DFT results

When RuAsO₄ (space group I4₁md) is calculated with r2SCAN meta-GGA (remark: without LO-TO splitting), the highest phonon wavenumber at q = 0 (without LO–TO splitting) is 810 cm⁻¹.
We ran r2SCAN+rVV10 on KBiGeS4 (space group P21/c) and found that its centroid of the K-projected phonon DOS is 98 cm⁻¹, its centroid of the Bi-projected phonon DOS is 71 cm⁻¹, its centroid of the Ge-projected phonon DOS is 213 cm⁻¹ and its centroid of the S-projected phonon DOS is 221 cm⁻¹.
We ran r2SCAN and HSE06 on AgSO₄·H₂O (space group P-1) and found that its εs is 7.1.
When Ge₂Sb₂Se₅ (space group P-3m1) is calculated with HSE06+SOC, the intrinsic Seebeck coefficient at room temperature is 10 uV/K, the intrinsic Seebeck coefficient at 600 K is -11 uV/K and the intrinsic Seebeck coefficient at 900 K is -25 uV/K.